First-principles data

With GGA-PBEsol, we obtain for orthorhombic AsPO₄ (Cmcm, No. 63) a hole effective mass (harmonic mean over directions) of 0.713 m0.

Calculations on Bi2Cl2I3Br (P1) with r2SCAN+rVV10 (remark: doubtful: it includes the strain energy of another functional's geometry) yield an enthalpy of formation of -1.0 eV per atom.